Calculated properties

Crystal  Symmetry  Case  Method  Remark  Result
gaseous ZnCl2(AsH3)  -  name: (arsine)dichlorozinc  ωB97M-V//ωB97X-D3(BJ)  -  contribution of chlorine 3p atomic orbitals to the molecular orbital that loses an electron on vertical ionization 60 %; contribution of arsenic 4p atomic orbitals to the molecular orbital that loses an electron on vertical ionization 24 %; contribution of arsenic 4s atomic orbitals to the molecular orbital that loses an electron on vertical ionization 6 %; contribution of hydrogen 1s atomic orbitals to the molecular orbital that loses an electron on vertical ionization 4 %; contribution of zinc 3d atomic orbitals to the molecular orbital that loses an electron on vertical ionization 4 %; root-mean-square (RMS) radius of the orbital from which the electron is removed in vertical ionization 2.5 angstrom
reaction Al(CH3CH(CH2)CH3)(N(CH3)2)* → Al(N(CH3)2)* + CH3CH(CH2)CH3* on Al-terminated Al3Ti(110)  -  -  optB88-vdW//rev-vdW-DF2  this method puts whole depositions too far uphill  ΔE_rxn (species adsorbed separately) 0.97 eV
α-cristobalite SiO2(101) with 4.9 single silanols per nm²  -  gain peak (mostly the O-H stretch of OH bonded to Hf and Si) in the infrared difference spectrum (after less before, reacting groups only, field normal to the surface, 20 cm-1 line width) of the step O-HfCl3* + NH3 → O-HfCl2(NH2)* + HCl (earlier: HfCl4 binds at O-H and loses Cl as HCl), 1.6 nm² cell  r2SCAN+rVV10  such values missed their lab check in r2SCAN+rVV10; the product may have lower forms  ω_harm 3664 1/cm
4H-SiC  P63mc  B on C's site next to interstitial F, in its lowest form at each charge  r²SCAN  not checked against measurements  relaxation volume in charge state 0 14.5 Å³; formation energy sensitivity to equibiaxial tensile strain in the (001) plane for the defect with charge 0, ∂E_form/∂ε -201 meV/%; strain sensitivity of the defect formation energy under [100] uniaxial tensile stress, signed minimum over orientations (q = 0) -88 meV/%; rate of change of the formation energy with uniaxial-stress tensile strain along [100], q = 0, highest value over orientations -77 meV/%
gaseous HfCl3(OPh)  -  name: trichloro(phenoxo)hafnium  ωB97X-D3(BJ)  -  Hirshfeld atomic charge of Hf 0.72 e; Hirshfeld charge on each Cl atom -0.19 e; Hirshfeld charge on the phenoxo ligand -0.15 e
Hf(NMe2)4 adsorbed on bare monoclinic HfO2(001)  -  coverage 0.95 per nm², intact  r2SCAN+rVV10  partly dissociated, with a bond stretched by over 18%; the clean slab may have lower forms  d_min(N_ads-Hf_surf) 2.15 angstrom; d_min(Hf_ads-O_surf) 2.17 angstrom; largest change in Hf–N bond distance upon adsorption 0.381 angstrom; largest change in C–N bond distance upon adsorption 0.043 angstrom; largest change in C–H bond distance upon adsorption -0.014 angstrom
aqueous [MoO3(C2H5O2)]⁻  -  tetrahedral, singlet, ligand bound by 1 alcohol O, protonated at alcohol O; ligand, in any protonation state: ethylene glycol  ωB97M-V/SMD//B3LYP-D4 with no outer waters  -  Wiberg bond order from Mo to the ligand's alcohol O 0.76; lowest Wiberg bond index (WBI) among the molybdenum–oxo bonds 1.43; greatest Wiberg BO of any Mo–oxo bond 1.49
pristine α-Al2O3(0001)  -  ordered monolayer of the phosphonic acid C6H7O3P (R-PO(OH)2 → RPO3H* + H*, R = phenyl, H* on a surface anion), packing density 3.41 molecules/nm², 2 per supercell  rev-vdW-DF2  this kind of calculation missed its lab check; such tilts were far too large; protons moved, so the layer isn't quite the equation's product; includes a rearrangement of the surface  mean θ_tilt (tail axis to surface normal) 18 °
beta-Si3N4  P63/m  Rh on Si's site, in its lowest form at each charge  DD-r2SCAN  the supercell may bias an open shell's anisotropy; not checked against measurements  strain derivative of the defect formation energy, dE_f/dε, for biaxial tension in the (001) plane, q = -1, EF at the VBM -180 meV/%; minimum ∂E_form/∂ε over orientations, uniaxial tension along [100] with lateral relaxation, charge state -1, Fermi level at Ev -172 meV/%; maximum strain derivative of the defect formation energy over orientations, uniaxial tension along [100], charge state -1, Fermi level at the VBM 18 meV/%
a-InGaZnO (In:Ga:Zn = 1:2:1)  -  O atom (bonded to 1 In and 2 Ga at 1.85 to 2.20 Å), non-defective cell, melt-quench realization 4  HSE06 on r2SCAN geometries  such values missed their lab check; a learned potential made the glass; the sign means little, as η is near 1  ¹⁷O C_Q 3.49 MHz
slab model of the orthorhombic Pca21 Hf0.5Zr0.5O2 (011) surface (free-standing, 6 cation layers)  -  spontaneous polarization along c, Hf and Zr on alternating atomic planes, 1 × 2 lateral cell, positive face gains and negative face loses 1 O²⁻ per 75 Å²  r2SCAN+rVV10  not checked against measurements  mean bond length of oxygen with 2 cation neighbours on the positively polarised face 2.02 angstrom; mean Bader charge qB of μ_2-O at the surface on the positive side of the polarization -1.29 e; mean bond length of oxygen with 3 cation neighbours on the positively polarised face 2.15 angstrom; mean Bader charge qB of μ_3-O at the surface on the positive side of the polarization -1.31 e
β-Ga2O3  -  arsenic on the oxygen site (As_O), 4i Wyckoff site, 3 Ga neighbours, mean distance 1.87 Å  HSE  a further charge may be stable; not checked against measurements  maximum stable charge state 5 e; lowest thermodynamically stable charge state -1 e
amorphous InGaZnO4 of low density (4.75 g/cm³)  -  Zn atom (bonded to 3 O at 1.86 to 1.90 Å), defect-free, quenched sample 2  LAK on r2SCAN geometries  such values missed their lab check; a learned potential made the glass  nuclear quadrupole coupling constant C_Q of ⁶⁷Zn 53.6 MHz
gas-phase reaction Hf(CH3)2Cp2 + Si(NH2)4 → Hf(NHSi(NH2)3)(CH3)2Cp + CpH  -  second reactant: a molecular model of an amino group; surface modeled: silicon nitride  transition-state theory with Eckart tunneling on PW6B95-D3(BJ)//ωB97X-D3(BJ)  not checked against measurements; another of the model's groups binds in the highest saddle, which may lie too low  log10 k_HPL at 100 °C (k in cm³/molecule/s) -28.6; log10 k_HPL at 200 °C (k in cm³/molecule/s) -26.1; log10 k_HPL at 300 °C (k in cm³/molecule/s) -24.4; log10 k_HPL at 400 °C (k in cm³/molecule/s) -23.2
CH3N(C)CCHN(CH2)CH2 dissociation into CH2N(CH2)CHC and CH3NC on the Ni-terminated (100) surface of δ-Ni2Si (lattice axes b < a < c)  -  -  rev-vdW-DF2  -  breaking N-C bond distance at the TS 2.17 angstrom; rigid-slab imaginary frequency at the first-order saddle point, given as a positive number 267 1/cm; net Bader charge of the adsorbate at the transition state -0.81 e; zero-point energy correction to the forward activation energy -0.08 eV
isolated system of one neutral cobalt atom and one neutral rubidium atom  -  lowest-energy state found, with respect to the isolated atoms  scalar-relativistic MP2  not checked against measurements  energy relative to the separated atoms at R = 0.35 Å 4475.2 eV; energy relative to the separated atoms at R = 0.4 Å 3082.1 eV; energy relative to the separated atoms at R = 0.45 Å 2210.7 eV; energy relative to the separated atoms at R = 0.5 Å 1618.0 eV; energy relative to the separated atoms at R = 0.6 Å 905.7 eV; energy relative to the separated atoms at R = 0.7 Å 529.1 eV